α-quartz SiO2, N_O–Al_Si complex, charge 0, spin 1, about C1 symmetry, nucleus: O with 2 Si at 1.59 to 1.62 Å, 2.68 Å from the atom with the most spin by hybrid DFT (HSE06) => isotropic ¹⁷O hyperfine coupling a -0.79 MHz, axial ¹⁷O hyperfine coupling b (A∥ = a + 2b) -3.00 MHz, quadrupole coupling eQVzz/h of ¹⁷O -5.25 MHz, field-gradient asymmetry η 0.32, net spin on the atom (in its Voronoi cell) 0.035 electrons, net s spin on the atom (in its PAW sphere) 0.001 electrons